Within r2SCAN, a vacancy–Si defect pair (V_Ga–Si_Ga) in hexagonal GaN (net spin 1 μB at charge +1 and 2 μB at charge 0) (remark: the spin is unsure; may be a broken-symmetry spin state; such values missed their lab check) is found to have an E(q = +1, R_eq of q = 0) − E(q = +1, R_eq of q = +1) of 0.36 eV, a dimensionless Huang–Rhys coupling constant S for the defect relaxing in charge state +1 from its charge 0 geometry of 8.3, an effective phonon energy at charge +1, +1/0 configuration coordinate of 32 meV, an E(q = 0, R_eq of q = +1) − E(q = 0, R_eq of q = 0) of 0.33 eV, a dimensionless Huang–Rhys coupling constant S for the defect relaxing in charge state 0 from its charge +1 geometry of 7.9 and an effective phonon energy at charge 0, +1/0 configuration coordinate of 30 meV.
N2H4 adsorbed on Ru(0001) precovered with 1.3 cod per nm² (1.59 nm² cell, cod: 1,5-cyclooctadiene) was studied in optB88-vdW//rev-vdW-DF2 (remark: the same calculation in rev-vdW-DF2 missed its lab check on clean surfaces; the clean surface's cell may differ in width), where its ΔE_ads relative to the clean surface (positive = weaker adsorption) equals 0.46 eV.
Within r2SCAN+rVV10, a loss peak (mostly the O-H stretch of OH bonded to Hf; the lower in wavenumber of 2 such) in the infrared difference spectrum (after less before, reacting groups only, field normal to the surface, 20 cm-1 line width) of the step Hf-O-H* + TiCl4 → Hf-O-TiCl3* + HCl (earlier: HfCl4 binds at O-H and loses Cl as HCl, then H2O replaces the grafted group's Cl with OH, releasing HCl (three times)) on OH-terminated α-cristobalite SiO2(101) with 4.9 single Si-OH groups per nm² (1.6 nm² cell) (remark: such values missed their lab check in r2SCAN+rVV10; the product may have lower forms) is found to have a harmonic frequency of 3806 cm-1.
Within HSE06 at r2SCAN's lattice, N on the O site (N_O) in beta-Ga2O3 in C2/m (charge +1, at a 3-fold site of O, Cs symmetry) is found to have a N-O bond distance at the defect site of 1.515 Å.
He in an interstitial position (He_i) in theta-Al2O3 (in the lowest form on its migration path) was studied in r2SCAN (remark: not checked against measurements), where its relaxation volume ΔV_rel of the 0 charge state equals 4.4 Å³.
The H_i-O_Ni defect pair (O off-center) in NiSi in Pnma (MnP type structure, 96-site supercell, 4.38 Å apart, sharing no host neighbours, H beside 3 Ni and 2 Si, O beside 3 Si) was studied in r2SCAN, where its off-center displacement of O equals 1.15 Å.
Within LDA on rescaled PBEsol geometries, the (312) surface plane of W in Im-3m (unreconstructed, vicinal to (211)) (remark: not checked against measurements) is found to have a work function φ of 4.70 eV. In experiments on W (Im-3m), the work function is 4.52 eV (bare metal).
Within B3LYP-D4/C-PCM, the intermediate of the Si(GeH3)3-OH + F⁻ reaction (Si–O cleavage, aqueous, SiGe cluster model) (3 further explicit waters, etchant at 1 mol/L, associative path; at this point: adduct) is found to have a Si–O(leaving group) distance of 1.714 Å, a d(Si–F) of the new bond of 1.808 Å and a ∠(new ligand–central atom–leaving group) of 88 degrees.
Mn at the Σ9 (114)[1-10] symmetric tilt grain boundary in fcc Ir (0.8 solute atoms per nm²) was studied in RPBE (remark: the same calculation in r2SCAN missed its lab check; a lower structure may exist), where its most negative segregation energy among the sites, from the most stable site in bulk Ir (negative = attractive) equals -0.21 eV.
MoF6 on aminated monoclinic HfO2(001) bearing 3.8 nm⁻² bridging NH2 and 3.8 nm⁻² bridging OH (coverage 0.95 per nm², reacted: split into MoF5 (on O) and F (on Hf), 1 Mo-F bond opened) was studied in rev-vdW-DF2//r2SCAN+rVV10 (remark: not checked against measurements; the surface is metastable, as it has a lower form; other products may be lower), where its energy of reactive adsorption from the gas phase, negative for exothermic adsorption equals -2.33 eV.
Within PBEsol, randomly placed Cr atoms on Mo sites in Mo in Im-3m (6.0 per 100 lattice sites, begun with parallel moments) is found to have a typical d_NN(Cr–Cr) of 3.15 Å, a typical distance d(Cr–Mo) to the closest Mo atom of 2.64 Å and a typical d_NN(Mo–Mo) of 2.67 Å.
Within r2SCAN, a Zn atom (bonded to 4 O; 2.92 Å from the defect) at an O vacancy (charge 0; the missing O was bonded to 4 Zn; nearest metals Zn at 1.5 Å, Zn at 1.7 Å, Zn at 2.4 Å, Zn at 2.9 Å and Zn at 3.0 Å) in amorphous Ga-Zn-O with Ga:Zn = 1:5 (remark: not checked against measurements; a learned potential made the glass; includes a lasting rearrangement of the glass; with the core hole its sign may differ) is found to have an initial-state Zn 1s core-level binding energy shift relative to the Zn average in the defect-free film of 0.54 eV and an initial-state contribution to the Zn 1s binding energy shift, referenced to the same atom with no defect present of 0.85 eV.
Within dielectric-dependent r2SCAN hybrid on r2SCAN geometries, H interstitial at the c-type screw TD in AlN in P63mc (Burgers vector [0001], line along [0001], lowest core structure found, one defect per 10.0 Å of line) (remark: the same calculation in r2SCAN missed its lab check in Si) is found to have a defect–dislocation interaction energy at defect charge q = +1, with attraction counted as positive of 2.40 eV.
A vacancy–In defect pair (V_O–In_Zn) in wurtzite ZnO (net spin 0 μB at charge +3 and 1 μB at charge +2, in a metastable form at charge +2) was studied in DD-r2SCAN (remark: one charge is never the lowest (negative U); the pair isn't bound at some charges; such values missed their lab check), where its E(q = +3, R_eq of q = +2) − E(q = +3, R_eq of q = +3) equals 1.52 eV.
The reaction N-SiF3* + NH3 → N-SiF2(NH2)* + HF (co-reactant's ligand exchange; following N-H* + SiF4 → N-SiF3* + HF; the grafted Si is bonded to one NH of the surface) on β-Si3N4(0001) with 6.0 NH2 and 6.0 NH per nm² (1.50 nm² cell) was studied in r2SCAN+rVV10 (remark: not checked against measurements), where its ΔE_ads of the pre-reaction complex (negative when bound) equals -0.55 eV, its reaction energy from separated reactants to separated products equals 0.91 eV, its ΔE_rxn from separated reactants to products still adsorbed on the surface equals 0.05 eV and its desorption energy of the gaseous byproduct equals 0.86 eV.
An ordered monolayer of the sulfonic acid C6H6O3S (R-SO3H → RSO3* + H*, R = phenyl, H* on a surface anion) on bare tetragonal SrTiO3(001), SrO-ended (2.2 molecules per nm², 2 per cell) was studied in rev-vdW-DF2 (remark: this kind of calculation missed its lab check; such tilts were far too large), where its mean chain tilt from the substrate normal equals 45 degrees.